First-principles data

Q: What does hybrid DFT (HSE06) give for Mn2Ga2AlIn in Cm?
A: The magnetization M is 0.98 Bohr magnetons per atom.

Task: estimate the DFT-PBEsol result for Mn2Ti3GaS8 in R-3m (cell parameters taken from Mn2Cr3GaS8).
Answer: magnetization M 0.58 Bohr magnetons per atom